- C$_3$GaY$_3$ in Pmma, No. 51: r²SCAN real part ε$_1$ of the complex permittivity for 633 nm light 3.3, imaginary part of the relative permittivity at 633 nm 10
- BaAuAs in P63/mmc: r²SCAN+rVV10 real part ε$_1$ of the complex permittivity for 633 nm light 15, imaginary part of the relative permittivity at 633 nm 11
- Ir$_4$Sn$_6$Sr in I$\bar{4}$2m, No. 121: r²SCAN real part ε$_1$ of the complex permittivity for 633 nm light 19, imaginary part of the relative permittivity at 633 nm 9.9
- Au$_7$Pt$_3$ in C2/m, No. 12: r²SCAN real part ε$_1$ of the complex permittivity for 633 nm light -8.8, imaginary part of the relative permittivity at 633 nm 17
- InRh$_6$Y$_5$ in Immm, No. 71: r²SCAN real part ε$_1$ of the complex permittivity for 633 nm light -3.5, imaginary part of the relative permittivity at 633 nm 11
- In$_3$Rh$_2$Ti$_3$ in P$\bar{6}$2m, No. 189: r²SCAN real part ε$_1$ of the complex permittivity for 633 nm light 0.45, imaginary part of the relative permittivity at 633 nm 20
- Cr$_4$MgS$_8$ in F$\bar{4}$3m, No. 216: r²SCAN real part ε$_1$ of the complex permittivity for 633 nm light 7.1, imaginary part of the relative permittivity at 633 nm 3.7
- Pt$_2$Sc$_5$ in Ibam, No. 72: r²SCAN real part ε$_1$ of the complex permittivity for 633 nm light 0.07, imaginary part of the relative permittivity at 633 nm 18